Computed values

An O atom (bonded to 2 In and 1 Zn; to 3 In and 1 Zn without the defect; 1.53 Å from the defect) at interstitial H (charge +1; as a hydroxyl; nearest metals Ga at 2.3 Å, In at 2.7 Å, In at 2.7 Å, In at 2.9 Å and In at 2.9 Å) in amorphous In-Ga-Zn-O (In:Ga:Zn = 3:1:2) was studied in HSE06 on r²SCAN geometries (remark: such values missed their lab check; a learned potential made the glass; includes a lasting rearrangement of the glass), where its ¹⁷O quadrupole coupling C_Q (eQV_zz/h) equals 2.84 MHz.

Within r²SCAN ΔSCF on r²SCAN+rVV10 geometries, an N atom (in C4H13HfN2O; bonded to 2 C and Hf) of the adsorbed product of the step O-Hf(NMe2)3* + H2O → O-Hf(NMe2)2(OH)* + HNMe2 (earlier: Hf(NMe2)4 binds at O-H and loses NMe2 as HNMe2) on hydroxylated monoclinic ZrO2(-111), with 4.5 bridging OH per nm² (coverage 0.75 per nm²) (remark: not checked against measurements; the product may have lower forms) is found to have a core-level shift (CLS) of N 1s referenced to the N atom with 2 C and one Hf as nearest neighbors in an isolated Hf(NMe2)4 molecule of -0.59 eV, an initial-state contribution to ΔCEBE(N 1s) w.r.t. N bonded to 2 C and Hf in an isolated Hf(NMe2)4 molecule of 0.22 eV and a core-hole screening contribution to the N 1s core-level shift with respect to N bound to 2 C and Hf in gas-phase TDMAH of -0.81 eV.

Within r²SCAN on HSE06 geometries, a complex of the indium vacancy and phosphorus-site selenium in indium(III) phosphide (charge -1, spin 1/2, about Cs symmetry, nucleus: In with 4 P at 2.54 to 2.57 Å, 2.55 Å from the atom with the most spin, mean of 2 alike) is found to have a Voronoi spin population of the atom of 0.002 electrons.

Within r²SCAN+rVV10//rev-vdW-DF2, WOF4 adsorbed on Si-terminated tetragonal WSi2(112) precovered with 5.6 I per nm² (1.24 nm² cell) (remark: the same calculation in rev-vdW-DF2 missed its lab check on clean surfaces; the surface itself rearranges; the layer has a lower arrangement that the search missed; may include a further rebuilding of the surface; it binds differently on the clean surface) is found to have a change in adsorbate binding energy from the clean surface (positive = weakened, negative = strengthened) of 0.08 eV.

Within DD-r²SCAN, a nitrogen interstitial defect in corundum (aluminium oxide) (μ_tot(q = +2) = 1 μB, μ_tot(q = +1) = 2 μB) (remark: the same atoms are lower as another defect; a lower electronic state was found; such values missed their lab check) is found to have a Franck–Condon energy EFC in final charge state +2, from the ground-state geometry of initial charge state +1 of 2.84 eV and a Franck–Condon energy EFC in final charge state +1, from the ground-state geometry of initial charge state +2 of 6.11 eV.

An O atom (bonded to 3 In at 2.05 to 2.12 Å) in indium zinc oxide (amorphous, 2 In per 1 Zn) (non-defective cell, melt-quench realization 5) was studied in r2SCAN (remark: such values missed their lab check; a learned potential made the glass), where its ¹⁷O quadrupole coupling C_Q (eQV_zz/h) equals 5.54 MHz and its quadrupolar asymmetry equals 0.34.

The band of the C-H stretch of CH2 bonded to C and two Rh (the lower in wavenumber of 2 such; one mode per cell) at the reacting site before the step Et* + H* → C2H6 (earlier: C2H6 dissociates at a bond to H) on uncovered (111) face of rhodium (simulation cell of 1.0 nm²) was studied in r²SCAN+rVV10 (remark: not checked against measurements), where its IR intensity per cell with the field normal to the surface equals 6.3 km/mol.

An In atom (bonded to 6 O; 3.84 Å from the defect) at interstitial H (charge -1; as H on metal; nearest metals Zn at 1.7 Å, In at 2.2 Å, In at 2.4 Å, Zn at 3.1 Å and In at 3.1 Å) in indium zinc oxide (amorphous, 5 In per 1 Zn) was studied in r2SCAN (remark: such values missed their lab check, which had only other elements; a learned potential made the glass; usually not the lowest form at this charge; includes a lasting rearrangement of the glass), where its C_Q(¹¹⁵In) equals -277 MHz and its quadrupolar asymmetry equals 0.48.

An O atom (bonded to 2 In, 1 Ga and 1 Zn; 2.87 Å from the defect) at an O vacancy with one H 2.3 Å away (charge -1; as H on metal; the missing O was bonded to 2 In and 2 Zn; the metals nearest to the vacant site are Zn at 1.6 Å, In at 1.8 Å, Zn at 1.9 Å, In at 2.3 Å and Ga at 3.4 Å) in amorphous InGaZnO4 (cooled at 270 K/ps) was studied in r2SCAN (remark: such values missed their lab check; a learned potential made the glass; it may ionize in a larger cell; metals trap two of the electrons, and in HSE06 such forms are almost never as stable as charge +1), where its ¹⁷O quadrupole coupling C_Q (eQV_zz/h) equals -1.62 MHz and its quadrupolar asymmetry equals 0.71.

Within rev-vdW-DF2, Al(hfac)Cl2 adsorbed on Al/Cu-terminated η2-CuAl(001) (axes b < c < a) (hfac: hexafluoroacetylacetonate) (remark: this method missed its lab check) is found to have an energy of adsorption (negative = exothermic) of -3.14 eV and a ΔEf relative to Al(s), HCl(g), H2O(g), CH4(g), HF(g) and H2(g) of 2.65 eV.

O on C's site (2.0 Å into the electrode from the electrode's outer plane; nearest its centre are O at 0.0 Å, Ti at 2.1 Å and Ti at 2.1 Å) in a stack of amorphous HfO2 film with Ti3AlC(001) top and bottom electrodes was studied in PBEsol on r²SCAN geometries (remark: atoms' shifts narrowly missed their lab check; one small model of the interface; the stack's own moments are left out), where its defect-induced initial-state C 1s core-level shift for one atom 4.1 Å from the defect center equals 0.02 eV.

The reaction Si-CH3 + HBr → Si-Br + CH4 of one molecule with one Si-CH3 bond in organosilicate glass (SiCOH) with one methyl group to three Si (modelled as Si30C10O55H30) (at one 1.83 Å bond picked for a low transition state, with the attacked Si bonded to 3 O and 1 C, and the leaving C to 3 H and 1 Si at angles of 110°, 110° and 112° to the bond) was studied in r²SCAN+rVV10 (remark: the glass is a bond-switching model), where its calculated Eg(Γ) before the molecule arrives equals 6.16 eV, its calculated Eg(Γ) of the cell in the reactant complex equals 6.01 eV, its calculated band gap Eg at Γ for the transition structure equals 4.24 eV and its calculated zone-centre energy gap of the cell at the product geometry equals 6.13 eV.